Ta at the Σ9 (114)[1-10] symmetric tilt grain boundary in fcc Ir, 0.8 solute atoms per nm² by DFT (r2SCAN) (remark: this method missed its lab check; a lower structure may exist) => segregation energy at the most favorable segregation site, referenced to the lowest-energy bulk Ir site (negative means segregation is favorable) -0.58 eV